Computed values

ωB97X-D3(BJ) predicts that gaseous InMe3(PMe3)⁺ (doublet, cation of: trimethyl(trimethylphosphine)indium) has a minimum In–C distance between central atom and ligand of 2.120 Å, a longest centre–ligand distance r_max(In–C) of 2.634 Å, an internuclear separation R(In–P) of 2.603 Å, a θ_min(C–In–C) of 95 °, a largest angle subtended at In by two C atoms of 144 ° and a minimum C-In-P angle of 93 °.

ωB97X-D3(BJ) gives gaseous InMe3(thf)⁻ (doublet, in loosely held pieces, anion of: trimethyl(tetrahydrofuran)indium) (remark: the ion is at best metastable) a closest In-C distance of 2.236 Å and an internuclear separation R(In–O) of 5.681 Å.